Computed values

According to r²SCAN, Zn2NiSc3 (space group P4/mmm, No. 123) has a volume of 17.5 Å³/atom. According to r²SCAN, Ni5Ti7Zr (space group Imm2, No. 44) has a states at the Fermi level of 1.14 per eV per atom. At the r2SCAN+rVV10 level, CsICl6 (space group C2/c, No. 15) shows a calculated band gap of 2.50 eV. According to r²SCAN, Zn4ScY (space group Immm, No. 71) has an absorption of a small sphere in water (400 to 700 nm) of 25 μm²/μm³ and an absorption of a small sphere in water (700 to 1350 nm) of 6.6 μm²/μm³.